DFT results

According to PBEsol, Li4CrFe3O8 (P2/m, monoclinic) (-0.8% biaxial strain in the (001) plane) has a net spin moment of 0.38 μB/atom.

According to rev-vdW-DF2, Ti2Re2S7Se (P3m1, trigonal) (at 2 GPa) has a net spin moment of 0.02 μB/atom.

According to HISS, Co2NiPtAl4 (Pmm2, orthorhombic) has a net spin moment of 0.29 μB/atom.

According to LDA, Co8Fe4AlSi3 (Pm-3m, cubic) (+3% biaxial strain in the (001) plane) has a net spin moment of 1.24 μB/atom.

At the PBEsol level, ZrMnPt2 (P4/mmm, tetragonal) shows a net spin moment of 0.72 μB/atom.

According to optB86b-vdW+U, C16H24Br4CuN2 (C2, monoclinic) (on the lattice of C16H24Cl4CuN2) has a net spin moment of 0.02 μB/atom.

According to rVV10, VMo3S7Se (P3m1, trigonal) has a net spin moment of 0.07 μB/atom.

At the LDA level, Mn6CN2 (P-31m, trigonal) (at 15 GPa) (remark: doubtful: it relaxed to a cell whose proportions differ from the given one's by over 8%) shows a net spin moment of 0.00 μB/atom.